When CF4 on F-functionalized α-cristobalite SiO2(101) (4.9 F per nm²) (undissociated, 0.61 molecules/nm²) is calculated with r2SCAN+rVV10 (remark: not checked against measurements), the ΔE_ads (negative means binding) is -0.24 eV.